Simulation summary

orthorhombic Pmc2₁ MgZnO2 with W at 2.6×10²¹ cm⁻³ on 12.5% of Zn sites, ordered alloy, periodic array of neutral dopants, at the undoped r2SCAN lattice, site symmetry m, no spin-orbit coupling
functional: LAK on r2SCAN geometries
remark: not checked against measurements; the host is distorted throughout the cell; another form is close in energy, and other methods may prefer it; the valence band edge is ill-defined
mean energy of the second-lowest majority-spin W d level in the conduction band (above the valence band edge): 6.88 eV
bottom of the second-lowest majority-spin W d level in the conduction band (above the valence band edge): 5.04 eV
top of the second-lowest majority-spin W d level in the conduction band (above the valence band edge): 8.68 eV
filling of the second-lowest majority-spin W d level in the conduction band: 0.0 %
share on W of the second-lowest majority-spin W d level in the conduction band: 36 %